CoTe2Zn (P-4m2), neutral tellurium-site vacancy, biaxially strained by +3% in the (001) plane, cell of 32 atoms by GGA-PBEsol -> avg. 1NN radial relaxation around the defect (+ outward, − inward) 0.346 angstrom, maximum displacement of a host atom from its unrelaxed position 0.567 angstrom
Ga3AlO6 (Cm), neutral O vacancy (site 3 of 6), 40-atom cell by GGA-PBE -> avg. 1NN radial relaxation around the defect (+ outward, − inward) -0.011 angstrom, maximum displacement of a host atom from its unrelaxed position 0.313 angstrom